{"compound": "B-doped rutile TiO₂ (3 B on Ti sites and 1 on interstitial sites per 12 f.u.)", "system": "lowest arrangement found, stress-free, space group P1", "method": "r2SCAN+rVV10", "remark": "not checked against measurements; the rutile cell is partly reconstructed; the rutile cell can't hold a distortion that may lower it", "effective coordination number of B": 3.2, "largest displacement of O from its ideal site [Å]": 0.49}